Calculated properties

r2SCAN+rVV10 run on M-phase (P21/c) Hf0.5Zr0.5O2 (010) film with 6 layers of metal ions and vacuum on both sides, Hf and Zr ordered on alternate planes, bare slab biaxially strained by -3% (remark: not checked against measurements; the k-mesh can miss a band edge) finished: electron affinity Eea of the termination with the higher vacuum energy, using the bulk conduction band edge = 3.95 eV, electron affinity E_vac − EC (bulk EC, lower of the two faces' vacuum levels) = 3.91 eV
r2SCAN+rVV10 run on a free-standing (101) film of 5 cation layers cut from tetragonal (P42/nmc) ZrO2, indexed on a 3.6 × 3.6 × 5.2 Å cell, with 4 × (O replaced by 2 F) on each face per 45 Å² cell (remark: not checked against measurements; it may have no barrier to the lower form; only metastable; the k-mesh can miss a band edge) finished: E_vac − E_CBM(bulk) averaged over both faces = 3.61 eV
one-shot HSE06 on r2SCAN+rVV10 orbitals and geometries run on substrate-free HfO2 film 8 cation layers thick, cut parallel to the (110) plane of the tetragonal P42/nmc crystal, indexing cell: 3.6 × 3.6 × 5.2 Å, adsorbates: none (remark: not checked against measurements; it may have no barrier to the lower form; only metastable; the k-mesh can miss a band edge) finished: E_vac − E_CBM(bulk) averaged over both faces = 2.58 eV
r2SCAN+rVV10 run on free-standing brookite TiO2(001) slab with 10 cation layers, indexing cell: 9.2 × 5.4 × 5.1 Å, adsorbates: none (remark: not checked against measurements; the k-mesh can miss a band edge) finished: E_vac − E_CBM(bulk) averaged over both faces = 4.76 eV